{"compound": "Y2CaCF4", "space_group": "R-3m, rhombohedral", "method": "HSE06 hybrid DFT", "calculated minimum direct energy gap [eV]": 2.46, "mass density [g/cc]": 4.45}
{"compound": "GaTl3S3", "space_group": "P-1, triclinic", "system": "non-spin-polarized", "method": "optB86b-vdW", "calculated minimum direct energy gap [eV]": 1.38}
{"compound": "CsB4CN3", "space_group": "P6_3/mmc, hexagonal", "method": "r2SCAN meta-GGA", "calculated minimum direct energy gap [eV]": 1.72}
{"compound": "alpha-Al2O3", "method": "r²SCAN+rVV10", "calculated minimum direct energy gap [eV]": 7.15, "measured": "band gap 8.8 eV (α, direct)"}